compound  space group  theory  energy cost of exfoliation per unit area (ΔE_exf) [meV/Å²]  energy per atom required to isolate a layer from the bulk [meV/atom]  monolayer ionization potential [eV]  monolayer electron affinity χ [eV]
AgCrP2Se6  C2, #5  r2SCAN+rVV10  16.9  59  5.72  4.54